## tetragonal Ga2InZn2 (space group P4/mbm, No. 127)
r2SCAN results
C_abs/V of a small sphere in water (400–700 nm): 2.3 μm²/μm³
C_abs/V of a small sphere in water (700–1350 nm): 0.50 μm²/μm³

## cubic Nb4Sr3O12 (space group Im-3, No. 204)
r2SCAN results
C_abs/V of a small sphere in water (400–700 nm): 1.5 μm²/μm³
C_abs/V of a small sphere in water (700–1350 nm): 42 μm²/μm³

## hexagonal Ga2MnNb6 (space group P-62m, No. 189)
r2SCAN results
C_abs/V of a small sphere in water (400–700 nm): 11 μm²/μm³
C_abs/V of a small sphere in water (700–1350 nm): 4.0 μm²/μm³

## tetragonal NiSrBaO4 (space group I4mm, No. 107)
r2SCAN+U results
C_abs/V of a small sphere in water (400–700 nm): 22 μm²/μm³
C_abs/V of a small sphere in water (700–1350 nm): 16 μm²/μm³